1. rutile SnO2, gallium substitutional on tin: HSE (remark: not checked against measurements) lowest stable charge state q -1 e
2. FeSi-type RuSi, selenium substitutional on silicon: DD-RSH-CAM (remark: a further charge may be stable; this method missed its lab check) lowest stable charge state q 0.00 e
3. 2H-MoSe2 in P63/mmc, Al on Mo's site: r²SCAN+rVV10 with HSE06 band edges (remark: a charge may not be stable; this method missed its lab check) lowest stable charge state q -3 e
4. 2H-WS2 in P63/mmc, Pb on W's site: HSE lowest stable charge state q -2 e
5. orthorhombic Ta3N5, chromium interstitial defect: HSE (remark: a lower state may be missing; a further charge may be stable; this method missed its lab check) lowest stable charge state q 0.00 e
6. α-Si3N4 in P31c, No. 159, tantalum substitutional on silicon, substitutional on Wyckoff letter c (multiplicity 6), nitrogen coordination number 4, mean neighbour distance 1.74 Å: r²SCAN with HSE06 band edges (remark: a charge may not be stable; the carriers may be the host's own; a further charge may be stable; this method missed its lab check) lowest stable charge state q -4 e
7. alpha-SnO in P4/nmm, Si on Sn's site: HSE (remark: this method missed its lab check) lowest stable charge state q 0.00 e
8. Si2ON2 in Cmc21, S on O's site: DD-RSH-CAM lowest stable charge state q -2 e
9. Al1 N1, barium substitutional on aluminum: HSE (remark: a further charge may be stable; not checked against measurements) lowest stable charge state q -1 e
10. B-Ta2O5 in C2/c, No. 15, manganese substitutional on tantalum: r²SCAN with HSE06 band edges (remark: this method missed its lab check) lowest stable charge state q -3 e
11. Hf1 O2 in Pca21, No. 29, silver substitutional on hafnium: r²SCAN with HSE06 band edges lowest stable charge state q -3 e
12. Ga1 In1 O4 Zn1 in R3m, No. 160, platinum substitutional on gallium: HSE lowest stable charge state q -1 e
13. monoclinic Ga2O3, platinum substitutional on gallium, 4i Wyckoff site, 6 O neighbours, mean distance 2.00 Å: r²SCAN with HSE06 band edges (remark: a further charge may be stable) lowest stable charge state q 0.00 e
14. Al7 Ga1 N8 in Cm, No. 8, tungsten substitutional on gallium, ordered alloy: r²SCAN with HSE06 band edges (remark: a charge may not be stable) lowest stable charge state q -2 e
15. zinc-blende GeSi, iron substitutional on silicon: DD-RSH-CAM (remark: a further charge may be stable; a charge may not be stable; this method missed its lab check) lowest stable charge state q -2 e
16. h-BN, cobalt substitutional on boron: HSE (remark: a charge may not be stable; this method missed its lab check) lowest stable charge state q -2 e
17. 2H-MoS2 in P63/mmc, No. 194, arsenic interstitial defect: HSE (remark: a lower state may be missing; a further charge may be stable; this method missed its lab check) lowest stable charge state q -1 e
18. HfZrO4 in P21, interstitial P, an ordered alloy: HSE (remark: a lower state may be missing; the guest may have taken a host atom's site; this method missed its lab check) lowest stable charge state q -3 e
19. α-quartz SiO2, chromium interstitial defect: HSE (remark: a lower state may be missing; this method missed its lab check) lowest stable charge state q -2 e
20. bixbyite In2O3 in Ia-3, interstitial Ag: HSE (remark: a lower state may be missing; this method missed its lab check) lowest stable charge state q 0.00 e
21. Al7 B1 N8 in Cm, No. 8, yttrium substitutional on aluminum, atomically ordered alloy, substitution at the 4b Wyckoff site, 4 neighbouring N atoms, average site–N distance 1.90 Å: HSE (remark: the carriers may be the host's own; a further charge may be stable) lowest stable charge state q -2 e
22. alpha-AlF3, magnesium interstitial defect: HSE (remark: a further charge may be stable; a lower state may be missing; the guest may have taken a host atom's site; this method missed its lab check) lowest stable charge state q 0.00 e
23. 2H-MoTe2 in P63/mmc, Si on Te's site: HSE (remark: a lower state may be missing) lowest stable charge state q -1 e
24. zinc-blende GaSb in F-43m, H on Sb's site: DD-RSH-CAM (remark: a further charge may be stable) lowest stable charge state q -2 e